When WS2 (space group #14) is calculated with DFT-PBE (remark: doubtful: it includes the strain energy of another functional's geometry), the energy relative to the P42/mnm phase is -106.0 meV atom⁻¹.
When NiBr2 (space group #164) (starting from the octahedral 1T polytype) is calculated with DFT (LDA) (remark: doubtful: it includes the strain energy of another functional's geometry), the energy relative to the P42/mnm phase is -1.99 meV atom⁻¹.
We ran DFT-PBEsol on zinc-blende BeO (remark: doubtful: it includes the strain energy of another functional's geometry) and found that its energy relative to the P42/mnm phase is -12.00 meV atom⁻¹.
When wurtzite ZnO (space group #186) is calculated with DFT-PBE, the energy relative to the P42/mnm phase is -23.19 meV atom⁻¹.